First-principles data

hexagonal Mn3VGeO7 (P63)
functional: PBE+U
net magnetic moment μ: 0.0 μB per atom

Sr3Ru2SnO9 (Cmmm), -0.75% biaxial strain in the (001) plane
functional: PBEsol
net magnetic moment μ: 0.3 μB per atom